Simulation summary

MnGaGe [P4/nmm], Rh substituting for Mn, 1 in 8 by PBEsol → substitution energy E_sub -0.7 eV
Nb3Te [Pm-3n], B substituting for Te, 1 in 8 by mBEEF (remark: doubtful: it includes the strain energy of another functional's geometry) → substitution energy E_sub 1.9 eV
MgHf2Ni9 [P4/mmm], Ti substituting for Hf, 1 in 8 by PBEsol → substitution energy E_sub 0.1 eV
LuPo [Fm-3m], Zr substituting for Lu, 1 in 16 by r2SCAN+D3(BJ) → substitution energy E_sub 1.2 eV
GaAuLa6 [C2/m], Zn_Ga, 1 in every 4 substituted by HSE06 (remark: doubtful: the cells may differ in a second way, such as a distortion that only some of them made, so their differences needn't come from the stated change) → substitution energy E_sub 0.5 eV
SnZnCu2SSe3 [P1], In_Sn, 1 in every 4 substituted by r2SCAN+rVV10 → substitution energy E_sub -0.5 eV
L21 AlCu2Ti, Mg_Al, 1 in every 8 substituted by r2SCAN+SOC (remark: doubtful: it includes the strain energy of another functional's geometry) → substitution energy E_sub 1.0 eV
TiNb2Ta2C5 [R3m], vanadium incorporated on the niobium sublattice (site 2 of 2), 1 in every 8 substituted by r2SCAN+SOC (remark: doubtful: it includes the strain energy of another functional's geometry) → substitution energy E_sub 0.6 eV
GaIn7P4As4 [Pmm2], Se_As (next to 4 In), 1 in every 8 substituted by AM05 (remark: doubtful: it includes the strain energy of another functional's geometry) → substitution energy E_sub -0.3 eV
Zn2Zr3Sc2 [R3m], Mg_Zn (next to 4 Sc, 3 Zn and 4 Zr), 1 in every 8 substituted by r2SCAN → substitution energy E_sub 0.8 eV
Cs4SSe [R-3m], N_S, 1 in every 4 substituted by PET-OMat-S (machine-learned potential) → substitution energy E_sub 5.4 eV
Au5MgAs [P4/mmm], Zn_Au (10-fold site), 1 in every 20 substituted by PET-OMat-S (machine-learned potential) → substitution energy E_sub -0.1 eV
NiCoSi4 [Pmmn], Ru_Co, 1 in every 4 substituted by rSCAN (remark: doubtful: it includes the strain energy of another functional's geometry) → substitution energy E_sub 0.6 eV
Cu3Na2FrP2 [R-3m], Cs_Fr, 1 in every 4 substituted by HSE06 (remark: doubtful: it includes the strain energy of another functional's geometry) → substitution energy E_sub -0.2 eV
CoIrW2 [P4/mmm], Ni_Co, 1 in every 8 substituted by r2SCAN → substitution energy E_sub -0.3 eV
W2SeTe3 [P-3m1], As_Se, 1 in every 8 substituted by SOGGA (remark: doubtful: it includes the strain energy of another functional's geometry) → substitution energy E_sub 1.4 eV
Nb4TaZrN6 [P3m1], Sb_Nb (site 4 of 4), 1 in every 16 substituted by r2SCAN+SOC (remark: doubtful: it includes the strain energy of another functional's geometry) → substitution energy E_sub 6.8 eV
Pb7S2Te5 [P-1], Sb_Pb (next to 6 Te), 1 in every 14 substituted by OFR2 (remark: doubtful: it includes the strain energy of another functional's geometry) → substitution energy E_sub 1.3 eV
ZrHfB4 [P6/mmm], Ti_Zr, 1 in every 4 substituted by r2SCAN+D3(BJ)-ATM → substitution energy E_sub 0.2 eV
Cu2CdSnTe4 [I-42m], W substituting for Cd, 1 in 4 by N12 (remark: doubtful: it includes the strain energy of another functional's geometry) → substitution energy E_sub 3.4 eV
zinc-blende BP [F-43m], Mn substituting for B, 1 in 27 by r2SCAN → substitution energy E_sub 3.1 eV
ZnSr2NSb [P21/m], Al_Zn, 1 in every 8 substituted by PBEsol (remark: doubtful) → substitution energy E_sub 0.1 eV
FeRuLaP2 [I-4m2], Lu_La, 1 in every 5 substituted by PBEsol → substitution energy E_sub 0.6 eV
ZnPd2PtSc4 [R-3m], Hf_Sc (14-fold site), 1 in every 16 substituted by HSE06 (remark: doubtful: it includes the strain energy of another functional's geometry) → substitution energy E_sub 0.6 eV